DFT results

- NaLiNb2O6 (R3): AM05 (remark: doubtful: it includes the strain energy of another functional's geometry) mixing energy relative to LiNbO3 and NaNbO3 in the R-3 structure 9.159 meV/atom